PET-MAD-S 1.6 (machine-learned potential) run on Mg4TiAg (space group P4/mmm) finished: volume = 19.8 Å³ per atom
PET-OMAD-S (machine-learned potential) run on MgSnZn2Te4 (space group I-4) finished: lowest optical phonon at the zone centre (negative if imaginary) = 26.98 cm⁻¹
PET-OMat-S (machine-learned potential) run on AlB2N3 (space group I-4m2), -0.5% isotropic strain within the (001) plane finished: mean lattice thermal conductivity at 300 K = 170.7 W/(m K), lattice thermal conductivity across the c axis at 300 K = 198.3 W/(m K), mean lattice thermal conductivity at 300 K with a single isotope of each element = 182.3 W/(m K)
AFQMC run on SiBr4 (space group I-42m) finished: cohesive energy = 2.995 eV/atom
PBEsol run on Zn2SeTe (space group Pmn21) finished: shear modulus (Hill average) = 26.28 GPa, Young's modulus (Hill average) = 68.27 GPa, Poisson's ratio (Hill average) = 0.299, longitudinal speed of sound in a polycrystal = 4.046 km/s, transverse speed of sound in a polycrystal = 2.167 km/s
r2SCAN+D3(BJ) run on ZrSn2Se4Te2 (space group P3m1), +1.5% biaxial strain in the (0001) plane, other dimensions held (remark: without LO-TO splitting) finished: top optical phonon = 240 cm⁻¹
HSE06 run on ZnBiS2Cl (space group C2/m) finished: calculated band gap = 3.00 eV
TPSS run on MgCuP (space group P4/nmm) finished: calculated smallest direct gap = 0.504 eV
M06-SX run on Ga5Al3Sb7As (space group Pm) (remark: doubtful: it includes the strain energy of another functional's geometry) finished: energy of mixing from Ga5Al3Sb8 and Ga5Al3As8 in the Amm2 structure = 19.41 meV/atom
r2SCANh run on CaIn2P2 (space group R-3m), lattice fixed to that of SrIn2P2 finished: calculated band gap = 1.01 eV
LDA run on ZrMoSe2Te2 (space group P3m1) finished: volume = 22.7 Å³ per atom
r2SCAN run on MgZnO2 (space group P-4m2) finished: volume = 11.8 Å³ per atom
PBEsol run on CdHg2S3 (space group P3m1) finished: energy of formation = -0.35 eV per atom
PBEsol run on V2WMo (space group Fm-3m), external pressure of 3 GPa (remark: without LO-TO splitting) finished: top optical phonon = 301 cm⁻¹
r2SCAN run on HfTi3Si2C6 (space group P3m1), +1.5% isotropic strain within the (0001) plane (remark: doubtful) finished: mean electronic relative permittivity = 13.22, long-wavelength refractive index (mean over directions) = 3.636
r2SCAN run on SnSi3 (space group Cmcm), -3% biaxial strain in the (001) plane, other dimensions held finished: mean distance to the nearest neighbour = 2.393 Å, shortest distance from Sn to its first shell of neighbours = 2.467 Å, longest distance from Sn to its first shell of neighbours = 2.629 Å
MS0 run on Pb3Sn2S3Se2 (space group R3m) finished: energy of formation = -0.43 eV per atom
r2SCAN run on Zn2HfTiN4 (space group P2/m) (remark: doubtful: two programs disagree under PBEsol) finished: hole mass (harmonic mean over directions) = 0.364 m_e
r2SCAN run on Pb4Sb2O (space group I4/mmm) finished: density of states within about 0.2 eV of the Fermi level = 0.081 states/eV per atom
rSCAN run on Ag3Ga (space group Pm-3m), -0.8% isotropic strain within the (111) plane finished: density of states within about 0.2 eV of the Fermi level = 0.300 states/eV per atom, mean Fermi velocity = 11.93 10⁵ m/s
PBEsol run on LiZnSn (space group F-43m) finished: bulk modulus = 43 GPa
r2SCAN run on Mg2HgZn3S6 (space group P3m1) finished: mean electron mass = 0.22 electron masses
MACE-MPA-0 (machine-learned potential) run on WNbC2 (space group Pmm2) finished: lowest optical phonon at the zone centre (negative if imaginary) = 138.3 cm⁻¹
WC run on LaPbO2Br (space group I4mm) finished: mean electron mass = 0.42 electron masses
PBEsol run on Sc3Hf (space group Immm) finished: density of states within about 0.4 eV of the Fermi level = 1.484 states/eV per atom, highest zone-centre vibration of the computed cell = 209.0 cm⁻¹
r2SCAN run on InTaO4 (space group C2/m), under uniaxial strain of -0.75% in the [010] direction finished: static permittivity = 13.8
PET-MAD-S 1.6+D3(BJ) (machine-learned potential) run on AgCuCdSnS4 (space group I-4) finished: bulk modulus = 64 GPa
r2SCAN run on CaPtBN (space group P4/nmm) finished: bulk modulus = 151 GPa
MACE-MPA-0 (machine-learned potential) run on TiTaCr4 (space group F-43m) finished: volume = 13.7 Å³ per atom
MACE-MPA-0 (machine-learned potential) run on Hf2ZrVN4 (space group P3m1) finished: elastic constant C44 = 111.3 GPa, Poisson's ratio (Hill average) = 0.263, longitudinal speed of sound in a polycrystal = 6.396 km/s, transverse speed of sound in a polycrystal = 3.628 km/s, elastic Debye temperature = 538.3 K
MACE-MPA-0 (machine-learned potential) run on CaAgO2 (space group C2/m) (remark: doubtful) finished: shear modulus (Hill average) = 26.28 GPa, Young's modulus (Hill average) = 71.61 GPa, highest zone-centre vibration of the computed cell = 415.7 cm⁻¹, Poisson's ratio (Hill average) = 0.362, longitudinal speed of sound in a polycrystal = 4.747 km/s, transverse speed of sound in a polycrystal = 2.205 km/s
MACE-MPA-0 (machine-learned potential) run on MgNiO2 (space group I41/amd), -1% isotropic strain within the (001) plane (remark: not the ground state; without LO-TO splitting) finished: top optical phonon = 414 cm⁻¹